Calculated properties

When the electron-impact fragmentation of GaH3(OH2) gas into the cation GaH2(OH2)⁺ and the atomic anion H⁻ is calculated with B2GP-PLYP-D3(BJ)//ωB97X-D3(BJ) (remark: not checked against measurements), the thermochemical reaction threshold ΔE(0 K) is 8.65 eV.
When the reaction AlBrI2(g) + e⁻ → AlI2(g) + Br⁻(g) is calculated with ωB97M-V//ωB97X-D3(BJ) (remark: not checked against measurements), the thermochemical reaction threshold ΔE(0 K) is 0.87 eV.
When the gas-phase dissociative electron attachment e⁻ + Zr(NH2)2(NMe2)2 → Zr(NH2)2(NMe2)⁻ + NMe2 is calculated with r2SCAN-D4//ωB97X-D3(BJ) (remark: not checked against measurements), the thermochemical reaction threshold ΔE(0 K) is 3.45 eV.
When the gas-phase ion-pair formation e⁻ + AlCl(NEtMe) → AlCl⁻ + NEtMe⁺ (rearranged) + e⁻ is calculated with B2GP-PLYP-D3(BJ)//ωB97X-D3(BJ) (remark: not checked against measurements), the thermochemical reaction threshold ΔE(0 K) is 7.00 eV.